At the HSE06 ΔSCF on r2SCAN+rVV10 geometries level, a surface Al atom (bonded to 2 O, and to F and C of the adsorbate; 0.1 Å above the adsorbate-free surface's top heavy atom) beside reacted CF2 (split into CF (on Al and O) and F (on Al)) on bare amorphous Al2O3 (coverage 0.90 per nm²) (remark: its lab check passed, but had no case like this; one small patch, and a learned potential made the glass; its calibration, in a metal, may not carry over; other products may be lower) shows a BE(Al 2p3/2) relative to E_vac of the surface prior to adsorption (single-line experimental calibration) of 79.49 eV.